{"compound": "reaction MoF5(NCO)(g) + e⁻ → MoF5⁺(g) + NCO⁻(g) + e⁻", "method": "ωB97M-V//ωB97X-D3(BJ)", "remark": "not checked against measurements", "thermochemical threshold energy at 0 K [eV]": 8.93}
{"compound": "gas-phase dissociative electron attachment e⁻ + MoO2Me → Mo(O)Me + O⁻", "method": "PBE0-D3(BJ)//ωB97X-D3(BJ)", "remark": "not checked against measurements", "thermochemical threshold energy at 0 K [eV]": 4.96}
{"compound": "dissociative electron attachment to gas-phase GeH3(NCO) forming NCO⁻ and GeH3", "method": "CCSD(T)//ωB97X-D3(BJ)", "remark": "not checked against measurements", "thermochemical threshold energy at 0 K [eV]": 0.62}
{"compound": "gas-phase DEA reaction C2F5Br + e⁻ → CF2BrCF2 + F⁻", "system": "parent molecule: bromopentafluoroethane", "method": "B2GP-PLYP-D3(BJ)//ωB97X-D3(BJ)", "remark": "not checked against measurements", "thermochemical threshold energy at 0 K [eV]": 1.79}
{"compound": "gas-phase ion-pair formation e⁻ + Al(acac)2 → Al(acac)⁺ + acac⁻ + e⁻", "system": "acac: acetylacetonato", "method": "PBE0-D3(BJ)//ωB97X-D3(BJ)", "remark": "not checked against measurements", "thermochemical threshold energy at 0 K [eV]": 8.76}
{"compound": "the gas-phase dissociative ionization e⁻ + Ti(NH2)4 → Ti(NH2)3⁺ + NH2 + 2 e⁻", "method": "ωB97M-V//ωB97X-D3(BJ)", "remark": "not checked against measurements", "thermochemical threshold energy at 0 K [eV]": 10.01}
{"compound": "gas-phase ion-pair formation e⁻ + SiBr(NMe2) → SiBr⁺ + NMe2⁻ + e⁻", "method": "r2SCAN-D4//ωB97X-D3(BJ)", "remark": "not checked against measurements", "thermochemical threshold energy at 0 K [eV]": 10.78}
{"compound": "dissociative electron ionisation of an isolated AlHBr molecule into AlBr⁺, atomic hydrogen and 2 outgoing electrons", "method": "CCSD(T)//ωB97X-D3(BJ)", "remark": "not checked against measurements", "thermochemical threshold energy at 0 K [eV]": 10.57}
{"compound": "gas-phase dissociative ionization e⁻ + WOCl4(SMe2) → WOCl3(SMe2) + Cl⁺ + 2 e⁻", "method": "PBE0-D3(BJ)//ωB97X-D3(BJ)", "remark": "not checked against measurements", "thermochemical threshold energy at 0 K [eV]": 15.36}
{"compound": "gas-phase ion-pair dissociation e⁻ + BaI2 → BaI⁺ + I⁻ + e⁻", "method": "PBE0-D3(BJ)//ωB97X-D3(BJ)", "remark": "not checked against measurements", "thermochemical threshold energy at 0 K [eV]": 5.82}
{"compound": "AlH⁻ formation by electron attachment to gas-phase Al(O)H with loss of a neutral oxygen atom", "method": "B2GP-PLYP-D3(BJ)//ωB97X-D3(BJ)", "remark": "not checked against measurements", "thermochemical threshold energy at 0 K [eV]": 5.15}
{"compound": "electron-induced cleavage of a free Zr(SH)2 molecule into neutral Zr(SH), the SH⁺ fragment ion and 2 outgoing electrons", "method": "CCSD(T)//ωB97X-D3(BJ)", "remark": "not checked against measurements; a ground state's spin is unsure", "thermochemical threshold energy at 0 K [eV]": 14.54}